First-principles data

We ran DD-PBE0 on interstitial H in amorphous InGaZnO4 of low density (5.53 g/cm³) (remark: a learned potential made the glass; not checked against measurements; some of its traps are shallow in r2SCAN, and may ionise in a larger cell) and found that its SD over sites of E(OH beside 2 trapped e⁻) − E(hydride) at q = -1 is 0.34 eV.
When interstitial hydrogen in amorphous indium gallium zinc oxide (In:Ga:Zn = 1:4:1) is calculated with HSE06 (relaxed in HSE06) (remark: a learned potential made the glass; not checked against measurements; some of its traps are shallow in r2SCAN, and may ionise in a larger cell), the SD over sites of E(OH beside 2 trapped e⁻) − E(hydride) at q = -1 is 0.53 eV.
We ran DFT (r2SCAN) on interstitial H in amorphous In-Zn oxide (In:Zn = 5:1) (remark: a learned potential made the glass; not checked against measurements; some of its traps are shallow in r2SCAN, and may ionise in a larger cell) and found that its SD over sites of E(OH beside 2 trapped e⁻) − E(hydride) at q = -1 is 0.40 eV.
When interstitial hydrogen in amorphous indium gallium zinc oxide (In:Ga:Zn = 2:3:1) is calculated with DD-PBE0 (remark: a learned potential made the glass; not checked against measurements; some of its traps are shallow in r2SCAN, and may ionise in a larger cell), the SD over sites of E(OH beside 2 trapped e⁻) − E(hydride) at q = -1 is 0.41 eV.
When H_i in a-In₂O₃ is calculated with hybrid DFT (HSE06) (remark: a learned potential made the glass; not checked against measurements; some of its traps are shallow in r2SCAN, and may ionise in a larger cell), the SD over sites of E(OH beside 2 trapped e⁻) − E(hydride) at q = -1 is 0.49 eV.
When interstitial hydrogen in amorphous indium gallium zinc oxide (In:Ga:Zn = 3:2:1) is calculated with hybrid DFT (HSE06) (remark: a learned potential made the glass; not checked against measurements; some of its traps are shallow in r2SCAN, and may ionise in a larger cell), the SD over sites of E(OH beside 2 trapped e⁻) − E(hydride) at q = -1 is 0.45 eV.
When interstitial H in amorphous In-Ga-Zn oxide (In:Ga:Zn = 5:1:3) is calculated with HISS (remark: a learned potential made the glass; not checked against measurements; some of its traps are shallow in r2SCAN, and may ionise in a larger cell), the SD over sites of E(OH beside 2 trapped e⁻) − E(hydride) at q = -1 is 0.35 eV.
When a-In-Ga-O (In:Ga = 1:5) containing an H_i defect is calculated with DD-PBE0 (remark: a learned potential made the glass; not checked against measurements; some of its traps are shallow in r2SCAN, and may ionise in a larger cell), the SD over sites of E(OH beside 2 trapped e⁻) − E(hydride) at q = -1 is 0.32 eV.